{"formula": "Cd3ZnS4", "sg": "P3m1", "case": "neutral S vacancy (site 2 of 8), 48-atom cell, from the pure elements", "xc": "HSE06", "remark": "doubtful: it includes the strain energy of another functional's geometry", "energy of formation [eV]": 2.80}
{"formula": "La2Zn4GaAl3", "sg": "P-4m2", "case": "neutral zinc antisite on the lanthanum site, 30-atom supercell, elemental reference states", "xc": "r2SCAN", "energy of formation [eV]": 4.25}
{"formula": "Ca2MgZn3", "sg": "P63/mmc", "case": "neutral vacant magnesium site, 36-atom supercell, elemental reference states", "xc": "r2SCAN", "energy of formation [eV]": 1.26}
{"formula": "Ag6InSn", "sg": "P-6m2", "case": "neutral tin antisite on the silver site (site 1 of 2), 24-atom supercell, elemental reference states", "xc": "PBEsol", "remark": "doubtful", "energy of formation [eV]": 0.57}
{"formula": "In3Al3N2As4", "sg": "P3m1", "case": "neutral Al vacancy (site 1 of 3), 36-atom cell, from the pure elements", "xc": "HSE06", "remark": "doubtful: it includes the strain energy of another functional's geometry", "energy of formation [eV]": 4.25}
{"formula": "CaP2N4", "sg": "Cc", "case": "neutral Ca vacancy, 28-atom cell, from the pure elements", "xc": "PET-OMat-S (machine-learned potential)", "energy of formation [eV]": 6.82}
{"formula": "Ca2PtPd3Si4", "sg": "P-4m2", "case": "neutral platinum antisite on the silicon site (site 1 of 3), 40-atom supercell, elemental reference states", "xc": "PET-OMAD-S (machine-learned potential)", "energy of formation [eV]": 0.50}
{"formula": "Fe2IrCo5", "sg": "I4/mmm", "case": "neutral cobalt antisite on the iron site, 32-atom supercell, elemental reference states", "xc": "r2SCAN+rVV10", "energy of formation [eV]": 0.40}